We ran r2SCAN on Ge at the Σ3 symmetric tilt boundary with (111) boundary plane and [1-10] tilt axis in fcc Rh (substituting for Rh 2.2 Å from the boundary plane, one solute atom per 0.75 nm²) (remark: this method missed its lab check) and found that its E_seg relative to a substitutional site in bulk Rh (negative if bound) is -0.06 eV. When Ta at the coherent interface of Rh(111) with Ru(0001) (one solute atom per 0.75 nm², matched at 1:1 surface cells, rotated by 0°, Ru strained by -0.6% and -0.6%) is calculated with r2SCAN (remark: not checked against measurements; an idealized interface, with no sites tried inside the Ru), the E_seg,min (from a bulk Rh substitutional site, negative if bound) is 0.18 eV.